Calculated properties

SrMg2Pd (Cmcm), (130) surface; r²SCAN+rVV10; WF 3.26 eV